[DFT (PBEsol)] ZnIn2Se4 (space group Aem2): electron band mass = 0.09 m₀